Simulation summary

With r2SCAN, we obtain for potassium tetrafluorozincate (Pbam) a magnetization M of 0.00 μB per atom.

With PBE, we obtain for TiLiCs$_{4}$O$_{4}$ (No. 82) a magnetization M of 0.00 μB per atom.

Calculations on CrV$_{2}$B$_{6}$ (No. 191) with r2SCAN (remark: the magnetic order is undecided) yield a magnetization M of 0.17 μB per atom.

With r2SCAN, we obtain for Hf$_{2}$PdTe$_{2}$ (No. 139) a magnetization M of 0.00 μB per atom.

With r2SCAN, we obtain for Ta4N5 (I4/m) a magnetization M of 0.00 μB per atom.

With r2SCAN, we obtain for YLuLa$_{2}$O$_{6}$ (No. 14) a magnetization M of 0.00 μB per atom.

With r2SCAN, we obtain for BiAgBa (No. 194) a magnetization M of 0.00 μB per atom.

With r2SCAN, we obtain for Na$_{2}$Si$_{2}$O$_{5}$ (No. 14) a magnetization M of 0.00 μB per atom.

Calculations on Pd$_{3}$YS$_{4}$ (No. 223) with r2SCAN+rVV10 yield a magnetization M of 0.00 μB per atom.

Calculations on SmCu2Si2 (I4/mmm) with r2SCAN (remark: 4f moments left out) yield a magnetization M of 0.00 μB per atom.

With r2SCAN, we obtain for LaPt6B2 (C2/m) a magnetization M of 0.00 μB per atom.

Calculations on La$_{3}$C$_{2}$N$_{2}$ (No. 12) with r2SCAN+rVV10 yield a magnetization M of 0.00 μB per atom.

Calculations on NbS$_{2}$Cl$_{2}$ (No. 12) with HSE06+D3 yield a magnetization M of 0.00 μB per atom.

With r2SCAN, we obtain for L12 YAl3 (Pm-3m) a magnetization M of 0.00 μB per atom.

Calculations on Rb3K5Nb8N16 (P1) with r2SCAN yield a magnetization M of 0.00 μB per atom.

With r2SCAN, we obtain for Ti$_{3}$As$_{2}$S$_{6}$ (No. 166) a magnetization M of 0.00 μB per atom.

With r2SCAN, we obtain for Al$_{2}$Re (No. 139) a magnetization M of 0.28 μB per atom.

With r2SCAN+rVV10, we obtain for Zn$_{2}$TeCl$_{2}$ (No. 119) a magnetization M of 0.00 μB per atom.

With PBE, we obtain for Ga$_{6}$Y$_{2}$Cs (No. 191) a magnetization M of 0.00 μB per atom.

Calculations on PbAuAc (No. 216) with r2SCAN yield a magnetization M of 0.00 μB per atom.

With PBE, we obtain for LaZrSn (P4/nmm) a magnetization M of 0.14 μB per atom.

Calculations on TlGaSiTe4 (I-4) with r2SCAN yield a magnetization M of 0.00 μB per atom.

With r2SCAN, we obtain for Cd$_{2}$SCl$_{2}$ (No. 122) a magnetization M of 0.00 μB per atom.

Calculations on Li$_{2}$Cs$_{2}$GeO$_{4}$ (No. 2) with r2SCAN yield a magnetization M of 0.00 μB per atom.